DFT results

We ran a mean-field microkinetic model on RPBE//rev-vdW-DF2 (worse than guessing on published processes) on thermal ALD of NiSi on Ni/Si-terminated NiSi(111) from NiCp(NO), then SiCl4, then H2 (doses: 10 Pa for 2 s then 100 Pa for 10 s then 100 Pa for 10 s, with 5 s purges) (remark: this model missed its lab check; the model has no sink for the precursor's carbon, so any that stays limits growth; saturation is unsure, as dense layers rebuild the surface; no growth of NiSi, with solid SiO2 favoured; that may be false, as this functional puts deposition too far uphill; not yet steady) and found that its net GPC (Ni, 100 °C) is 0.0081 atoms/nm², its net GPC (Si, 100 °C) is 0.00 atoms/nm², its net GPC (Ni, 200 °C) is 0.0073 atoms/nm² and its net GPC (Si, 200 °C) is 0.00 atoms/nm².
We ran a mean-field microkinetic model on RPBE//rev-vdW-DF2 (worse than guessing on published processes) on thermal ALD of NiSi2 on Si-terminated NiSi2(111) from NiCl2, then SiH3N(CH3)2 (doses: 10 Pa for 2 s then 100 Pa for 10 s, with 5 s purges) (remark: this model missed its lab check; growth from the precursor alone may be false; some by-products' volatility is assumed; saturation is unsure, as dense layers rebuild the surface; no growth of NiSi2; that may be false, as this functional puts deposition too far uphill) and found that its net GPC (Ni, 100 °C) is 0.00 atoms/nm², its net GPC (Si, 100 °C) is 0.00 atoms/nm², its net GPC (Ni, 400 °C) is 0.00 atoms/nm² and its net GPC (Si, 400 °C) is 0.00 atoms/nm².
When thermal atomic layer deposition of Ni2Si on the Ni-terminated (100) surface of δ-Ni2Si (lattice parameters b < a < c) by sequential exposure to Ni(PF3)4 and SiH2Cl2 (doses: 10 Pa for 2 s then 100 Pa for 10 s, with 5 s purges) is calculated with a mean-field microkinetic model on optB88-vdW//rev-vdW-DF2 (worse than guessing on published processes) (remark: this model missed its lab check; growth from the precursor alone may be false; some by-products' volatility is assumed; unlimited, CVD-like growth from an endless supply of gas, off the film's composition; not yet steady), the net GPC (Ni, 100 °C) is 0.80 atoms/nm² and the net GPC (Si, 100 °C) is 0.82 atoms/nm².